Formula; Space group; Functional; Remark; Calculated energy gap [eV]
Zn3As2Se6; I-43m; DFT-HSE06; -; 2.6
SmInS3; Pnma; HSE06+D3; 4f levels left out; 1.7